Relaxed structures from a DFT study of interstitial O near the interface of amorphous HfO2 on amorphous InGaZn4O7

They can include metastable forms and reference structures, such as a clean host or a free molecule. Learned potentials proposed many of the starting structures, and made any amorphous part.

A periodic cell (Ga11Hf40In11O158Zn44, charge -2), relaxed in r2SCAN:
264
Lattice="11 0 0 0 11 0 0 0 26.5684" pbc="T T T"
O 4.414 8.627 0.07
O 2.969 6.489 0.635
O 10.951 7.156 0.562
In 1.501 2.57 0.851
O 6.79 8.999 0.88
O 9.72 9.54 0.896
Zn 7.363 7.132 1.135
Zn 0.128 10.866 1.073
O 6.167 5.59 1.296
O 1.885 10.033 1.297
Zn 2.872 8.424 1.351
Zn 5.786 1.832 1.501
O 1.305 4.539 1.46
O 5.129 10.991 1.533
In 7.985 10.555 1.598
O 10.814 1.664 1.974
Zn 4.405 5.983 1.97
O 7.725 1.514 2.235
Zn 10.191 7.965 2.237
Zn 3.27 0.057 2.29
O 2.639 1.903 2.456
O 5.263 3.366 2.529
Zn 5.584 9.177 2.478
O 8.847 4.193 2.597
Ga 9.226 2.424 2.745
Zn 6.872 4.377 2.698
O 8.435 7.278 2.771
O 4.238 7.88 2.763
Zn 1.511 5.274 3.211
O 7.069 9.968 3.549
O 0.134 6.556 3.637
Zn 0.914 1.998 3.676
O 3.475 5.534 3.669
In 3.707 3.213 3.839
O 10.347 9.169 3.918
In 9.015 5.737 4.108
O 3.887 10.576 4.108
Zn 5.743 0.205 4.38
O 1.686 3.647 4.354
O 9.809 1.929 4.461
Ga 3.733 7.238 4.485
O 7.073 4.825 4.612
Zn 8.272 8.824 4.608
Zn 10.251 10.993 4.684
Ga 0.464 7.942 4.825
O 2.257 8.371 4.759
O 1.192 0.538 4.893
O 5.046 2.036 5.02
Ga 2.648 10.121 5.42
Zn 6.389 3.294 5.519
O 5.11 7.455 5.649
O 8.188 7.197 5.675
O 9.98 4.971 5.833
Zn 0.982 4.611 5.931
Zn 6.479 6.113 6.025
O 8.973 10.3 6.004
Zn 9.57 3.05 6.129
O 6.251 10.872 6.282
O 2.227 5.923 6.527
O 0.006 7.788 6.583
Zn 4.61 1.04 6.749
Ga 1.1 1.216 6.694
Zn 5.592 9.025 6.703
O 7.803 2.417 6.777
Ga 7.884 0.495 6.926
O 0.4 2.994 6.914
O 5.422 4.532 6.902
O 3.862 9.963 6.949
O 1.399 10.193 6.906
O 2.823 1.647 7.182
In 9.416 6.552 7.315
Zn 10.41 9.629 7.305
Zn 3.72 5.193 7.502
O 10.533 0.659 7.698
Zn 1.614 7.193 7.85
O 7.733 5.416 8.066
O 6.446 8.281 8.336
In 6.62 3.554 8.415
Ga 2.601 10.147 8.399
O 5.271 1.925 8.466
O 7.722 0.211 8.74
Zn 0.718 3.896 8.653
O 10.856 5.696 8.737
O 9.503 8.454 8.741
O 3.685 6.759 8.886
Zn 3.29 2.261 9.022
O 2.648 4.126 8.971
O 1.652 8.67 9.105
Ga 0.175 0.974 9.379
Zn 4.673 8.316 9.378
Zn 5.757 0.412 9.52
O 1.982 0.56 9.577
In 6.721 6.391 9.585
O 4.198 10.163 9.644
In 7.774 9.297 9.766
O 10.847 2.67 9.889
O 5.414 4.794 10.092
In 10.96 8.937 10.343
Zn 8.251 1.274 10.44
O 7.387 3.038 10.433
O 10.158 10.9 10.449
In 3.379 5.431 10.486
Ga 10.3 5.894 10.468
O 6.097 7.954 10.834
O 8.441 6.106 10.872
O 3.951 2.053 10.966
O 6.887 10.937 11.081
Zn 5.547 3.215 11.337
O 0.438 7.108 11.252
O 8.942 8.87 11.52
In 3.336 10.957 11.457
Zn 8.403 4.24 11.617
Zn 10.774 2.631 11.805
O 10.39 4.55 11.755
O 1.611 9.801 11.964
O 2.279 4.596 12.119
O 3.731 6.856 12.135
Zn 2.09 7.939 12.151
O 9.086 1.59 12.313
Zn 9.427 10.623 12.267
Zn 2.72 2.658 12.38
Zn 8.307 7.359 12.522
Ga 5.2 7.931 12.494
O 4.702 9.701 12.607
Zn 6.376 10.755 12.925
O 1.015 1.812 13.012
Zn 0.569 5.495 13.041
O 5.139 3.964 13.15
O 3.746 0.939 13.429
O 6.535 7.028 13.424
O 8.171 4.106 13.565
Zn 3.488 5.116 13.623
Zn 1.07 10.863 13.69
O 6.546 1.595 13.782
O 1.416 7.152 13.805
Ga 8.268 2.272 13.865
O 9.538 6.686 13.898
O 10.219 9.982 13.905
Zn 6.465 5.077 13.953
Zn 10.759 8.13 14.322
O 7.156 9.591 14.301
O 2.952 3.194 14.409
O 10.94 4.293 14.64
Zn 4.083 10.261 14.578
Hf 4.804 2.23 14.664
O 4.513 8.233 14.813
O 2.189 9.756 14.922
Hf 1.13 2.705 14.992
O 9.314 1.542 15.196
Hf 9.276 5.263 15.328
O 3.117 5.765 15.443
Hf 2.588 7.73 15.44
Hf 8.741 10.33 15.379
Hf 6.5 7.85 15.528
O 0.968 0.883 15.646
O 7.25 5.893 15.6
O 4.766 0.694 16.027
O 5.111 3.772 16.037
O 8.466 8.354 16.125
O 8.201 3.768 16.244
O 0.643 7.975 16.174
O 7.531 0.476 16.544
O 10.232 10.018 16.652
O 1.843 3.324 16.822
Hf 1.302 10.287 16.879
O 5.386 6.568 17.035
O 5.895 9.106 17.041
Hf 3.399 4.636 17.115
O 9.815 6.034 17.112
Hf 8.734 2.072 17.232
O 2.888 8.781 17.23
Hf 6.605 4.726 17.372
Hf 10.091 8.039 17.467
Hf 5.845 0.079 17.668
O 1.956 0.691 18.113
O 10.259 3.525 18.068
Hf 4.475 7.938 18.196
O 10.163 1.044 18.306
O 7.247 2.874 18.341
O 2.974 6.224 18.319
Hf 0.917 2.304 18.517
O 4.892 4.273 18.505
O 7.693 5.824 18.743
O 0.32 9.396 18.669
O 8.745 8.675 18.922
O 7.505 0.306 19.008
O 4.725 9.892 18.98
O 5.084 1.5 19.21
O 2.318 3.798 19.233
Hf 9.579 5.121 19.179
O 0.275 6.832 19.308
Hf 9.366 10.611 19.578
O 5.635 7.428 19.836
Hf 4.19 3.235 20.091
Hf 1.844 5.676 20.082
Hf 7.218 2.005 20.324
Hf 7.663 7.691 20.297
O 8.659 3.652 20.38
Hf 1.074 8.785 20.389
O 0.638 1.999 20.523
O 2.756 7.574 20.614
O 2.399 10.315 20.608
Hf 4.358 10.982 20.57
O 10.955 4.677 20.737
O 8.993 1.139 20.847
O 8.987 6.412 20.939
O 5.9 3.431 21.108
O 10.885 10.357 21.069
O 3.341 1.677 21.207
O 3.563 4.996 21.203
O 8.359 9.529 21.288
O 6.171 0.531 21.425
Hf 10.025 2.758 21.57
Hf 4.693 7.39 21.674
Hf 1.585 0.734 21.874
O 4.726 9.454 21.894
O 10.964 7.995 22.064
O 6.721 7.993 22.158
O 1.405 5.947 22.319
Hf 10.218 5.913 22.479
O 5.748 5.896 22.622
O 7.853 2.558 22.66
Hf 6.623 10.049 22.707
O 1.711 3.226 22.925
Hf 9.913 9.889 22.877
O 10.83 1.165 22.954
Hf 6.539 4.086 22.977
Hf 2.925 4.655 23.14
O 1.602 9.738 23.058
O 10.297 3.963 23.202
O 8.28 5.51 23.441
O 3.577 7.332 23.368
Hf 1.541 7.719 23.481
O 8.3 10.919 23.543
O 4.619 3.493 23.618
O 2.346 0.995 23.819
O 8.848 8.295 23.791
Hf 7.125 7.101 24.104
O 5.741 0.623 24.213
Hf 0.535 2.474 24.505
O 10.948 6.749 24.484
O 6.092 8.923 24.489
Hf 7.753 1.522 24.658
O 2.446 5.697 24.832
O 10.761 9.721 24.786
Hf 4.07 1.894 24.851
Zn 9.143 4.162 24.906
O 7.186 3.598 24.97
O 9.542 2.122 25.109
Hf 1.844 10.44 25.085
O 5.61 6.112 25.226
O 2.125 8.4 25.311
Hf 3.925 7.151 25.457
O 2.411 2.954 25.562
O 3.691 0.043 25.747
O 10.992 4.138 25.729
Hf 9.843 8.139 25.683
O 8.188 7.024 25.914
O 0.816 0.939 26.053
Hf 5.582 10.206 26.059
O 7.319 0.37 26.283
Zn 5.927 4.409 26.287
O 5.127 2.605 26.366
Hf 1.088 5.687 26.4

A periodic cell (Ga11Hf40In11O158Zn44, charge -2), relaxed in r2SCAN:
264
Lattice="11 0 0 0 11 0 0 0 26.5684" pbc="T T T"
O 4.384 8.611 0.117
O 10.936 7.123 0.532
O 2.959 6.444 0.639
In 1.511 2.492 0.908
O 9.7 9.501 0.896
O 6.737 8.972 0.959
Zn 7.32 7.105 1.132
Zn 0.152 10.778 1.097
O 6.163 5.543 1.284
O 1.272 4.48 1.371
O 1.894 9.951 1.416
O 5.167 0.001 1.543
Zn 2.902 8.338 1.485
Zn 5.709 1.87 1.601
In 7.957 10.524 1.624
O 10.798 1.565 2.002
Zn 4.383 5.855 2.02
Zn 3.325 0.017 2.249
Zn 10.135 7.939 2.2
O 7.704 1.475 2.291
O 5.11 3.438 2.549
O 2.605 1.812 2.559
Zn 5.56 9.076 2.606
O 8.809 4.104 2.68
Zn 6.821 4.335 2.707
Ga 9.234 2.345 2.792
O 8.41 7.248 2.752
O 4.242 7.731 2.861
Zn 1.377 5.258 3.092
O 0.057 6.595 3.593
O 7.087 9.918 3.606
Zn 0.887 1.845 3.713
O 3.344 5.415 3.654
In 3.603 3.195 3.976
O 10.273 9.245 3.968
In 8.989 5.735 4.103
O 4.044 10.493 4.056
O 1.316 3.66 4.169
Zn 5.872 0.184 4.428
O 9.879 1.842 4.519
O 7.044 4.935 4.581
Ga 3.585 7.018 4.635
O 2.186 8.356 4.555
Zn 8.292 8.836 4.668
Ga 0.398 7.98 4.769
O 5.357 1.984 4.874
Zn 10.283 10.973 4.927
O 1.377 0.373 5.112
Ga 2.758 10.01 5.225
Zn 6.525 3.348 5.463
O 8.235 7.22 5.7
O 5.051 7.423 5.671
Zn 0.98 4.693 5.796
O 9.976 4.99 5.847
O 3.069 2.879 6.007
Zn 9.617 3.046 6.117
Zn 6.477 6.158 6.078
O 8.931 10.339 6.185
O 2.398 6.02 6.273
O 6.001 10.825 6.448
Zn 4.633 1.542 6.648
Ga 1.571 1.631 6.57
O 0.116 7.901 6.574
O 7.837 2.406 6.779
O 5.449 4.485 6.83
Zn 5.332 8.988 6.772
Ga 7.688 0.482 6.942
O 0.448 3.059 6.926
O 3.25 9.356 6.926
Zn 3.52 4.571 7.059
In 9.468 6.601 7.322
Zn 10.431 9.595 7.464
O 0.246 0.428 7.578
O 2.982 0.944 7.57
Zn 2.07 7.566 7.577
O 7.671 5.529 8.023
In 6.635 3.661 8.404
O 6.327 8.341 8.392
O 5.272 2.057 8.482
Ga 2.626 10.38 8.507
Zn 0.631 3.909 8.694
O 10.71 5.609 8.744
O 7.706 0.277 8.76
O 9.421 8.408 8.77
O 1.291 9.124 8.775
O 2.619 4.059 8.861
O 3.321 7.102 9.089
Zn 3.327 2.256 9.218
Ga 0.235 0.949 9.335
Zn 5.741 0.524 9.54
Zn 4.648 8.378 9.544
In 6.734 6.474 9.609
O 4.175 10.255 9.647
O 10.658 2.61 9.786
In 7.736 9.358 9.783
O 1.992 0.758 9.928
O 5.361 4.905 10.032
O 10.101 10.918 10.348
Zn 8.269 1.358 10.41
O 7.385 3.13 10.423
In 3.303 5.481 10.35
In 10.94 8.962 10.377
Ga 10.27 5.926 10.467
O 8.427 6.137 10.908
O 6.091 7.998 10.911
O 4.083 2.098 11.058
O 6.883 10.998 11.079
O 0.483 7.118 11.161
Zn 5.58 3.357 11.337
O 8.937 8.905 11.523
In 3.313 10.988 11.543
Zn 8.421 4.272 11.64
Zn 10.783 2.612 11.723
O 10.413 4.545 11.719
O 1.59 9.743 11.944
O 2.282 4.607 12.014
Zn 2.107 7.898 12.144
O 3.751 6.827 12.172
Zn 9.422 10.667 12.233
O 9.082 1.616 12.295
Zn 2.723 2.694 12.353
Zn 8.293 7.405 12.545
Ga 5.175 7.943 12.594
O 4.699 9.731 12.61
Zn 6.382 10.772 12.919
O 1.013 1.828 12.965
Zn 0.583 5.459 13.026
O 5.161 4.005 13.16
O 3.695 0.936 13.48
Zn 3.505 5.17 13.544
O 6.554 7.034 13.456
O 8.186 4.115 13.575
Zn 1.057 10.866 13.683
O 6.541 1.611 13.787
O 1.401 7.119 13.785
Ga 8.268 2.279 13.861
O 9.538 6.687 13.893
O 10.214 9.988 13.872
Zn 6.481 5.09 13.981
Zn 10.763 8.133 14.303
O 7.16 9.599 14.288
O 2.95 3.24 14.351
O 10.947 4.287 14.625
Zn 4.089 10.268 14.611
Hf 4.798 2.25 14.651
O 4.522 8.225 14.763
O 2.186 9.735 14.892
Hf 1.148 2.708 14.961
O 9.311 1.531 15.182
Hf 9.287 5.263 15.326
O 3.126 5.763 15.418
Hf 2.583 7.716 15.422
Hf 8.744 10.332 15.364
Hf 6.512 7.846 15.543
O 0.985 0.875 15.598
O 7.267 5.893 15.623
O 4.771 0.709 16.023
O 5.104 3.771 16.029
O 8.467 8.358 16.122
O 8.206 3.762 16.234
O 0.647 7.953 16.154
O 7.54 0.462 16.549
O 10.251 10.008 16.619
O 1.855 3.314 16.794
Hf 1.31 10.284 16.855
O 5.382 6.575 17.022
O 5.879 9.111 17.027
Hf 3.398 4.642 17.096
O 9.82 6.032 17.111
Hf 8.734 2.069 17.223
O 2.897 8.779 17.199
Hf 6.608 4.713 17.373
Hf 10.102 8.037 17.462
Hf 5.843 0.082 17.666
O 10.262 3.52 18.049
O 1.95 0.697 18.081
Hf 4.469 7.933 18.194
O 10.156 1.036 18.299
O 7.239 2.855 18.327
O 2.973 6.228 18.305
Hf 0.914 2.307 18.509
O 4.888 4.273 18.493
O 0.329 9.396 18.648
O 7.688 5.801 18.731
O 8.749 8.664 18.916
O 7.491 0.289 19.016
O 4.716 9.891 18.971
O 5.081 1.494 19.206
O 2.311 3.798 19.213
Hf 9.573 5.114 19.171
O 0.275 6.84 19.297
Hf 9.358 10.604 19.573
O 5.64 7.434 19.833
Hf 4.185 3.231 20.078
Hf 1.835 5.671 20.074
Hf 7.21 1.992 20.329
Hf 7.662 7.703 20.311
O 8.66 3.633 20.358
Hf 1.069 8.781 20.376
O 0.638 1.993 20.513
O 2.753 7.572 20.606
O 2.39 10.318 20.585
Hf 4.351 10.977 20.564
O 10.955 4.672 20.714
O 8.985 1.121 20.848
O 8.975 6.401 20.934
O 5.89 3.42 21.103
O 10.877 10.349 21.058
O 3.332 1.676 21.195
O 3.56 4.991 21.183
O 8.353 9.514 21.281
O 6.157 0.525 21.433
Hf 10.019 2.744 21.561
Hf 4.686 7.381 21.672
Hf 1.582 0.725 21.868
O 4.704 9.451 21.895
O 10.962 7.987 22.047
O 6.701 7.997 22.171
O 1.402 5.935 22.301
Hf 10.212 5.904 22.475
O 7.846 2.549 22.646
O 5.742 5.878 22.606
Hf 6.581 10.052 22.739
O 10.834 1.157 22.949
Hf 9.891 9.875 22.861
O 1.717 3.225 22.961
Hf 6.533 4.069 22.978
O 1.617 9.725 23.033
Hf 2.938 4.654 23.127
O 10.285 3.955 23.171
O 8.265 5.497 23.447
O 3.577 7.308 23.364
Hf 1.544 7.708 23.458
O 8.284 10.908 23.534
O 4.614 3.477 23.634
O 2.357 0.979 23.812
O 8.84 8.277 23.775
Hf 7.104 7.092 24.105
O 5.73 0.603 24.226
Hf 0.534 2.453 24.523
O 10.945 6.736 24.456
O 6.068 8.908 24.516
Hf 7.744 1.491 24.68
O 2.452 5.674 24.819
O 10.761 9.702 24.761
Hf 4.064 1.881 24.877
Zn 9.129 4.139 24.874
O 7.178 3.569 24.965
O 9.54 2.094 25.102
Hf 1.843 10.419 25.055
O 5.595 6.099 25.221
O 2.123 8.385 25.291
Hf 3.909 7.144 25.486
O 2.397 2.9 25.612
O 10.968 4.133 25.67
Hf 9.837 8.123 25.664
O 3.674 0.026 25.772
O 8.162 7.044 25.913
O 0.819 0.885 26.074
Hf 5.563 10.181 26.114
O 7.342 0.307 26.279
Zn 5.92 4.388 26.276
O 5.137 2.575 26.39
Hf 1.076 5.662 26.355

A periodic cell (Ga11Hf40In11O158Zn44, charge -1, net moment 1 μB), relaxed in r2SCAN:
264
Lattice="11 0 0 0 11 0 0 0 26.5684" pbc="T T T"
O 4.38 8.614 0.115
O 10.919 7.101 0.53
O 2.947 6.467 0.647
In 1.468 2.521 0.841
O 9.712 9.494 0.821
O 6.763 8.969 0.914
Zn 7.305 7.098 1.102
Zn 0.168 10.761 1.075
O 6.189 5.498 1.287
Zn 5.875 1.792 1.464
O 1.279 4.491 1.461
Zn 2.898 8.363 1.485
O 1.876 9.952 1.506
O 5.153 10.982 1.51
In 7.999 10.493 1.591
Zn 4.438 5.959 1.93
O 10.863 1.572 2.016
Zn 3.319 0.063 2.221
Zn 10.12 7.876 2.167
O 7.804 1.431 2.291
O 2.655 1.888 2.433
Zn 5.54 9.17 2.539
O 5.403 3.231 2.625
O 8.918 4.098 2.697
Zn 6.94 4.355 2.704
Ga 9.298 2.333 2.792
O 8.372 7.192 2.756
O 4.322 7.748 2.81
Zn 1.466 5.263 3.194
O 3.483 5.411 3.585
O 0.104 6.574 3.637
O 7.05 9.97 3.588
Zn 0.956 1.943 3.695
In 3.705 3.216 3.76
O 10.133 9.143 3.781
O 4.025 10.423 4.001
In 9.062 5.713 4.125
Zn 5.756 0.215 4.42
O 1.671 3.643 4.371
O 9.979 1.818 4.527
Ga 3.704 7.044 4.539
O 2.275 8.258 4.499
Zn 8.192 8.686 4.473
O 7.103 4.847 4.628
Ga 0.434 8.1 4.723
Zn 10.114 10.877 4.733
O 1.855 0.852 5.043
O 4.995 2.046 5.058
Ga 2.692 9.994 5.194
Zn 6.368 3.329 5.466
O 0.772 10.047 5.641
O 8.258 7.181 5.666
O 5.097 7.376 5.688
Zn 1.041 4.758 5.904
O 10.036 4.949 5.858
Zn 9.612 3.048 6.117
Zn 6.543 6.119 6.083
O 8.893 10.325 6.143
O 2.422 6.061 6.317
O 6.026 10.854 6.405
O 0.111 7.795 6.532
Ga 1.254 1.421 6.69
O 7.8 2.407 6.729
Zn 5.379 8.982 6.732
Zn 4.676 1.291 6.805
Ga 7.73 0.48 6.94
O 0.523 3.077 6.935
O 5.381 4.494 6.891
O 3.374 9.499 6.907
In 9.475 6.592 7.316
Zn 10.442 9.6 7.317
Zn 3.733 5.27 7.497
Zn 2.015 7.65 7.508
O 2.893 1.16 7.552
O 0.049 0.489 7.734
O 7.657 5.524 7.989
O 6.38 8.347 8.348
In 6.64 3.64 8.403
O 5.277 2.029 8.531
Ga 2.695 10.46 8.481
Zn 0.674 3.929 8.722
O 10.684 5.59 8.746
O 9.468 8.444 8.715
O 1.397 9.146 8.73
O 7.707 0.292 8.763
O 2.641 4.156 8.925
O 3.499 6.929 8.869
Zn 3.342 2.358 9.239
Zn 4.667 8.37 9.441
Ga 0.255 0.985 9.483
Zn 5.771 0.534 9.629
In 6.749 6.465 9.604
O 4.21 10.252 9.626
In 7.77 9.357 9.753
O 2.039 0.751 9.91
O 10.721 2.664 9.862
O 5.362 4.91 10.046
In 10.965 8.972 10.295
Zn 8.283 1.36 10.44
O 7.395 3.133 10.417
O 10.112 10.916 10.404
In 3.309 5.53 10.457
Ga 10.296 5.94 10.476
O 8.441 6.141 10.888
O 6.066 8 10.859
O 4.09 2.11 11.066
O 0.566 7.138 11.059
O 6.931 10.98 11.107
Zn 5.589 3.369 11.354
O 8.958 8.873 11.489
In 3.327 10.99 11.546
Zn 8.425 4.289 11.642
Zn 10.77 2.665 11.805
O 10.418 4.593 11.757
O 1.583 9.784 11.933
O 2.288 4.612 12.085
O 3.72 6.889 12.13
Zn 2.069 7.951 12.182
Zn 9.411 10.636 12.246
O 9.089 1.618 12.313
Zn 2.741 2.685 12.391
Zn 8.301 7.404 12.541
Ga 5.183 7.957 12.555
O 4.714 9.742 12.6
Zn 6.384 10.784 12.943
O 1.022 1.833 12.983
Zn 0.587 5.456 13.084
O 5.149 4.019 13.168
O 6.548 7.041 13.426
O 3.706 0.938 13.477
O 8.178 4.118 13.569
Zn 3.498 5.139 13.609
Zn 1.044 10.871 13.689
O 6.54 1.62 13.792
O 1.384 7.127 13.79
Ga 8.268 2.285 13.874
O 9.536 6.684 13.892
O 10.204 9.984 13.883
Zn 6.479 5.099 13.978
Zn 10.742 8.135 14.334
O 7.16 9.595 14.291
O 2.952 3.219 14.392
O 10.934 4.279 14.643
Zn 4.079 10.266 14.612
Hf 4.801 2.244 14.677
O 4.514 8.225 14.754
O 2.177 9.732 14.887
Hf 1.137 2.7 14.987
O 9.314 1.538 15.193
Hf 9.274 5.266 15.335
O 3.108 5.765 15.433
Hf 2.579 7.724 15.43
Hf 8.74 10.334 15.377
Hf 6.504 7.854 15.535
O 0.977 0.866 15.607
O 7.256 5.901 15.615
O 4.76 0.7 16.027
O 5.1 3.773 16.039
O 8.464 8.355 16.12
O 8.191 3.764 16.232
O 0.642 7.952 16.164
O 7.527 0.472 16.543
O 10.243 10.006 16.631
O 1.839 3.318 16.811
Hf 1.304 10.282 16.868
O 5.371 6.571 17.021
O 5.875 9.108 17.023
Hf 3.387 4.643 17.117
O 9.809 6.029 17.117
Hf 8.725 2.074 17.23
O 2.894 8.784 17.199
Hf 6.597 4.719 17.377
Hf 10.094 8.032 17.47
Hf 5.839 0.077 17.67
O 1.942 0.699 18.086
O 10.248 3.519 18.059
Hf 4.463 7.927 18.197
O 10.151 1.035 18.296
O 7.234 2.867 18.334
O 2.963 6.231 18.311
Hf 0.904 2.307 18.514
O 4.88 4.273 18.502
O 7.68 5.815 18.739
O 0.326 9.388 18.651
O 8.741 8.664 18.916
O 7.491 0.294 19.007
O 4.723 9.883 18.974
O 5.079 1.492 19.207
O 2.306 3.8 19.223
Hf 9.564 5.114 19.182
O 0.264 6.83 19.303
Hf 9.354 10.603 19.566
O 5.623 7.415 19.832
Hf 4.178 3.23 20.088
Hf 1.827 5.669 20.086
Hf 7.202 1.988 20.325
Hf 7.649 7.687 20.297
O 8.646 3.636 20.372
Hf 1.066 8.776 20.38
O 0.624 1.994 20.513
O 2.745 7.568 20.607
O 2.385 10.316 20.56
Hf 4.345 10.972 20.562
O 10.94 4.667 20.731
O 8.98 1.119 20.845
O 8.968 6.4 20.938
O 5.887 3.417 21.105
O 10.87 10.345 21.052
O 3.325 1.67 21.189
O 3.561 4.998 21.192
O 8.337 9.513 21.278
O 6.152 0.517 21.43
Hf 10.007 2.742 21.566
Hf 4.675 7.37 21.671
Hf 1.573 0.717 21.845
O 4.695 9.44 21.891
O 10.946 7.985 22.051
O 6.693 7.982 22.158
O 1.394 5.937 22.305
Hf 10.203 5.896 22.478
O 5.733 5.876 22.634
O 7.844 2.534 22.652
Hf 6.577 10.035 22.722
Hf 9.869 9.864 22.841
O 10.827 1.148 22.942
O 1.713 3.243 22.941
Hf 6.532 4.061 22.972
O 1.647 9.716 22.999
Hf 2.936 4.666 23.14
O 10.287 3.942 23.197
O 8.26 5.481 23.441
O 3.555 7.286 23.361
Hf 1.522 7.707 23.462
O 8.271 10.888 23.548
O 4.611 3.474 23.627
O 2.347 0.993 23.786
O 8.818 8.265 23.769
Hf 7.091 7.074 24.096
O 5.72 0.593 24.225
Hf 0.532 2.456 24.489
O 10.934 6.716 24.457
O 6.05 8.891 24.502
Hf 7.745 1.494 24.663
O 10.775 9.663 24.712
O 2.437 5.673 24.845
Hf 4.057 1.876 24.858
Zn 9.131 4.133 24.895
O 7.175 3.563 24.963
Hf 1.835 10.423 25.006
O 9.537 2.089 25.099
O 5.579 6.104 25.245
O 2.121 8.399 25.286
Hf 3.892 7.155 25.473
O 2.391 2.913 25.573
Hf 9.827 8.106 25.642
O 10.977 4.1 25.728
O 3.657 0.017 25.751
O 8.164 7.007 25.901
O 0.811 0.87 26.051
Hf 5.554 10.179 26.079
O 7.296 0.367 26.307
Zn 5.906 4.379 26.255
O 5.107 2.584 26.382
Hf 1.078 5.643 26.4
